At the DFT-HSE06 level, interstitial H at the InAs/GaSb(001) interface (1.33×10¹⁴ per cm²) shows an E(interstitial in GaSb bulk) − E(main interface site) of 0.02 eV, an energy change on moving from the main interface site to an interstitial site in the interface of 0.00 eV and an E(interstitial in InAs bulk) − E(main interface site) of 0.04 eV. According to DFT-r2SCAN, Sn replacing Ge or Si at the interface between Ge and the Si(110) substrate (1.59×10¹⁴ per cm²) has an energy at the substitutional site in the second Ge atomic layer relative to the main interface site of 0.01 eV and a site energy w.r.t. the main interface site (substitutional, bulk-like Ge) of 0.02 eV.